compound & system & method & remark & net s spin on the atom (in its PAW sphere) [electrons] & net p spin on the atom (in its PAW sphere) [electrons] & net d spin on the atom (in its PAW sphere) [electrons] \\
\hline
amorphous GaZnO_x (Ga/Zn = 2/1) & Ga atom (neighbours O at 1.82, 1.82, 1.84 and 1.97 Å; nearest metal Zn at 3.06 Å; 5.07 Å from the defect) at an O vacancy holding one H (charge 0; as H on metal; the missing O was bonded to 2 Ga and 1 Zn; nearest metals Ga at 1.8 Å, Zn at 2.0 Å, Ga at 2.4 Å, Ga at 2.6 Å and Zn at 3.2 Å) & DFT-r2SCAN & a learned potential made the glass; it may ionize in a larger cell; this form is never the stable one in HSE06 & 0.006 & 0.003 & 0.001 \\
low-density amorphous structure of InGaZnO4 at 5.24 grams per cubic centimetre & In atom (neighbours O at 2.04, 2.11, 2.16 and 2.51 Å; nearest metal Zn at 3.05 Å; 1.94 Å from the defect) with the most spin in its sphere at an O vacancy with one H 4.1 Å away (charge 0; as H on metal; the missing O was bonded to 2 In and 1 Zn; the metals nearest to the vacant site are In at 1.8 Å, In at 1.9 Å, Zn at 2.2 Å, Zn at 2.5 Å and In at 3.5 Å) & HSE06 on r2SCAN geometries & a learned potential made the glass; this form is never the stable one in HSE06 & 0.100 & 0.064 & 0.011 \\